- Co1 Fe4 Ni1 Pt6 [P4/mmm, tetragonal], 1/1 superlattice: r2SCAN meta-GGA DOS within ~0.4 eV of EF 0.736 states/eV per atom, spin polarisation in the vicinity of the Fermi level -58.79 %, largest single-site spin moment (m_max) 3.279 Bohr magnetons
- Mo1 N2 Nb1 [P6_3/mmc, hexagonal]: TPSS DOS within ~0.4 eV of EF 0.285 states/eV per atom
- Hf1 Ru1 Si1 [P-6m2, hexagonal]: optB88-vdW DOS within ~0.4 eV of EF 0.702 states/eV per atom
- Cu1 Mn1 [Pmmm, orthorhombic], 1/1 superlattice: r2SCAN meta-GGA DOS within ~0.4 eV of EF 0.871 states/eV per atom, spin polarisation in the vicinity of the Fermi level 0.22 %, largest single-site spin moment (m_max) 3.171 Bohr magnetons
- Ca2Ni3CuSiGe [P3m1], 1 + 1 superlattice: WC DOS within ~0.4 eV of EF 0.510 states/eV per atom
- Cu1 Ge1 Ni1 Sr1 [P6_3mc, hexagonal]: r2SCAN meta-GGA DOS within ~0.4 eV of EF 0.457 states/eV per atom
- Ga1 Pd4 Zn1 Zr2 [P-3m1, trigonal], 1/1 superlattice: HSE06 hybrid DFT DOS within ~0.4 eV of EF 0.469 states/eV per atom
- TiFe4Zn [F-43m]: r2SCAN meta-GGA (remark: doubtful) DOS within ~0.4 eV of EF 0.699 states/eV per atom, spin polarisation in the vicinity of the Fermi level -29.00 %, largest single-site spin moment (m_max) 2.041 Bohr magnetons
- Al2 Ca1 Pd4 Sr1 [P2_1/m, monoclinic], 2/2 superlattice: BEEF-vdW DOS within ~0.4 eV of EF 0.393 states/eV per atom
- CoPdMnNi [P3m1], 3 + 3 superlattice: r2SCAN meta-GGA DOS within ~0.4 eV of EF 0.853 states/eV per atom, spin polarisation in the vicinity of the Fermi level -62.68 %, largest single-site spin moment (m_max) 3.799 Bohr magnetons
- Ni3Sn [P63/mmc]: r2SCAN meta-GGA (remark: doubtful: the average over energy may be far from the value at the Fermi level itself, and can even change the other way) DOS within ~0.4 eV of EF 0.787 states/eV per atom
- Ge2 Ni3 Pd1 [P4mm, tetragonal]: DFT-LDA DOS within ~0.4 eV of EF 0.281 states/eV per atom
- PtMn4 [I4/m]: r2SCAN meta-GGA (remark: not the ground state; doubtful) DOS within ~0.4 eV of EF 1.387 states/eV per atom
- Au1 Si1 Sr1 [P-6m2, hexagonal]: r2SCAN meta-GGA DOS within ~0.4 eV of EF 0.498 states/eV per atom
- B4 Ir3 Pu2 Rh3 [P6/mmm, hexagonal], 2/2 superlattice: PBEsol+SOC DOS within ~0.4 eV of EF 0.854 states/eV per atom, largest single-site spin moment (m_max) 4.792 Bohr magnetons, maximum absolute m_orb over all atomic sites 3.035 Bohr magnetons
- Sc2Rh4Ni2BC [P4/mmm], 2 + 2 superlattice: vdW-DF DOS within ~0.4 eV of EF 0.462 states/eV per atom
- In1 Ni2 Y1 [Pmma, orthorhombic]: LDA+U DOS within ~0.4 eV of EF 0.679 states/eV per atom
- Nb2 Ti1 [Cmcm, orthorhombic]: BEEF-vdW DOS within ~0.4 eV of EF 1.510 states/eV per atom
- Bi4 Co2 La1 Y1 [P4mm, tetragonal], 1/1 superlattice: GGA-PBEsol DOS within ~0.4 eV of EF 0.650 states/eV per atom, spin polarisation in the vicinity of the Fermi level -10.84 %, largest single-site spin moment (m_max) 0.926 Bohr magnetons
- Cd2 Ni2 Pt2 Ti1 Zr1 [P-4m2, tetragonal], 1/1 superlattice: GGA-PBEsol DOS within ~0.4 eV of EF 0.743 states/eV per atom
- Cu1 Ge1 Ni1 Zn2 [P2/m, monoclinic], 1/1 superlattice: SOGGA11 DOS within ~0.4 eV of EF 0.290 states/eV per atom
- Ag1 Cu1 Fe2 Pd4 [P4/mmm, tetragonal], 1/1 superlattice: GGA-PBEsol DOS within ~0.4 eV of EF 0.714 states/eV per atom, spin polarisation in the vicinity of the Fermi level -48.46 %, largest single-site spin moment (m_max) 2.963 Bohr magnetons, magnetocrystalline anisotropy energy (MAE, easy axis positive) -0.005 meV/atom, uniaxial magnetocrystalline anisotropy constant Ku (positive for easy axis) -0.055 MJ/m³, orbital moment of the most magnetic element 0.067 Bohr magnetons
- Ag2 As1 P1 Sn1 [P2/m, monoclinic], 1/1 superlattice: MS2 (remark: doubtful: the k-mesh, or the interpolation on it, may be too coarse) DOS within ~0.4 eV of EF 0.379 states/eV per atom
- Nb2 Pd1 [I4/mcm, tetragonal]: r2SCAN meta-GGA DOS within ~0.4 eV of EF 0.967 states/eV per atom
- Cu2 Ge1 S1 Te2 [Imm2, orthorhombic]: r2SCAN meta-GGA DOS within ~0.4 eV of EF 0.304 states/eV per atom
- Al3 Cu4 Ga3 Sc2 [P6/mmm, hexagonal], 1/1 superlattice: r2SCAN meta-GGA DOS within ~0.4 eV of EF 0.289 states/eV per atom
- Co1 Ge4 La2 Pd1 Si2 [P4mm, tetragonal], 2/2 superlattice: HISS+SOC DOS within ~0.4 eV of EF 0.250 states/eV per atom
- In1 Zr3 [Pm-3n, cubic]: r2SCAN meta-GGA DOS within ~0.4 eV of EF 1.077 states/eV per atom
- Ba1 Ge4 Ni2 Sr1 Zn2 [C222, orthorhombic]: r2SCAN+rVV10 DOS within ~0.4 eV of EF 0.472 states/eV per atom
- Zr4Co4NiPd [Pmmm], 1 + 1 superlattice: BLYP DOS within ~0.4 eV of EF 1.045 states/eV per atom
- Ir1 Pt5 W2 [Amm2, orthorhombic]: GGA-PBEsol DOS within ~0.4 eV of EF 0.694 states/eV per atom
- Al2 Cr5 Mo1 [P-4m2, tetragonal]: DFT-LDA DOS within ~0.4 eV of EF 0.654 states/eV per atom